Within DFT-HSE06, In6N2P3As (P3m1) is found to have a C44 of 29.43 GPa, a Voigt-Reuss-Hill Poisson ratio ν_VRH of 0.313, a H_V (empirical estimate) of 5.019 GPa, an aggregate compressional wave velocity V_P of 4.737 km s⁻¹, a shear sound speed (polycrystalline) of 2.470 km s⁻¹ and a Debye temperature from elastic constants of 291.6 K.
Within PET-OMat-S (machine-learned potential), AuScTe2 (R-3m) is found to have a C44 of 4.19 GPa and a Voigt-Reuss-Hill Poisson ratio ν_VRH of 0.380.
Mo4Pt (R-3m) was studied in PET-OMat-S (machine-learned potential), where its C44 equals 76.38 GPa, its Voigt-Reuss-Hill Poisson ratio ν_VRH equals 0.339, its aggregate compressional wave velocity V_P equals 5.401 km s⁻¹, its shear sound speed (polycrystalline) equals 2.667 km s⁻¹ and its Debye temperature from elastic constants equals 355.0 K.
Within PET-OMAD-S (machine-learned potential), SnAg2MgSe4 (I-42m) is found to have a C44 of 21.22 GPa, a Voigt-Reuss-Hill Poisson ratio ν_VRH of 0.369, an aggregate compressional wave velocity V_P of 3.622 km s⁻¹, a shear sound speed (polycrystalline) of 1.652 km s⁻¹ and a Debye temperature from elastic constants of 185.5 K.
Within vdW-DF3-opt2, Rh3W (Pm-3m) is found to have a C44 of 198.0 GPa, a Voigt-Reuss-Hill Poisson ratio ν_VRH of 0.267, an aggregate compressional wave velocity V_P of 6.036 km s⁻¹, a shear sound speed (polycrystalline) of 3.402 km s⁻¹ and a Debye temperature from elastic constants of 465.9 K.
Within DFT-PBEsol, In3CuN2S2 (P-4m2) is found to have a C44 of 47.70 GPa, a Voigt-Reuss-Hill Poisson ratio ν_VRH of 0.342, an aggregate compressional wave velocity V_P of 5.082 km s⁻¹, a shear sound speed (polycrystalline) of 2.490 km s⁻¹ and a Debye temperature from elastic constants of 318.1 K.
Al3Pt2W2Ti (P4mm) was studied in MACE-MPA-0 (machine-learned potential), where its C44 equals 70.62 GPa and its Voigt-Reuss-Hill Poisson ratio ν_VRH equals 0.415.
Al2GaIn3As6 (P-4m2) was studied in PET-OMAD-S+D3(BJ) (machine-learned potential), where its C44 equals 37.83 GPa, its Voigt-Reuss-Hill Poisson ratio ν_VRH equals 0.308, its H_V (empirical estimate) equals 4.278 GPa, its aggregate compressional wave velocity V_P equals 4.454 km s⁻¹, its shear sound speed (polycrystalline) equals 2.345 km s⁻¹ and its Debye temperature from elastic constants equals 268.2 K.